| Compound | Case | Method | Remark | Result |
|---|---|---|---|---|
| α-cristobalite SiO₂(101) slab with 4.9 single Si–OH groups per square nanometer of surface | reaction O-Ga(NMe2)2* + NH3 → O-Ga(NH2)(NMe2)* + HNMe2 (co-reactant's ligand exchange; following O-H* + Ga(NMe2)3 → O-Ga(NMe2)2* + HNMe2; the grafted Ga is bonded to one O and one OH of the surface), computational cell spanning 1.63 nm^2 | HSE06-D3(BJ)//r2SCAN+rVV10 | - | computed gap of the thin slab with its surface states (before the step) 5.30 eV; highest occupied level of the slab (before the step, relative to vacuum) -6.24 eV; lowest unoccupied level of the slab (before the step, relative to vacuum) -0.94 eV; computed gap of the thin slab with its surface states (after the step, with any gaseous product gone) 4.90 eV; highest occupied level of the slab (after the step, with any gaseous product gone, relative to vacuum) -6.13 eV; lowest unoccupied level of the slab (after the step, with any gaseous product gone, relative to vacuum) -1.22 eV |
| β-Si₃N₄(0001) with a mixed termination of 6.0 NH and 6.0 F per nm² | etch step (*N)2(*NH)SiF + HCl(g) → (*N)(*NH)SiClF + *NH (HCl breaking the Si-N back bond (to *N)), lateral cell size: 1.50 nm² | HSE06-D3(BJ)//r2SCAN+rVV10 | one edge is a state of the slab's back | computed gap of the thin slab with its surface states (before the step) 4.98 eV; highest occupied level of the slab (before the step, relative to vacuum) -6.93 eV; lowest unoccupied level of the slab (before the step, relative to vacuum) -1.95 eV; computed gap of the thin slab with its surface states (with the products adsorbed) 5.02 eV |
| H-terminated Ge(111) (one H per surface Ge atom) | etch step (*Ge)2GeH2 + H(g) → (*Ge)GeH3 + *Ge• (H• breaking the Ge-Ge back bond; once the site has reacted with 1 H2), lateral cell size: 1.25 nm² | HSE06-D3(BJ)//r2SCAN+rVV10 | includes the relief of any strain from the step before; its k-points omit Γ, so the gap may be too wide | computed gap of the thin slab with its surface states (with the products adsorbed) 0.74 eV |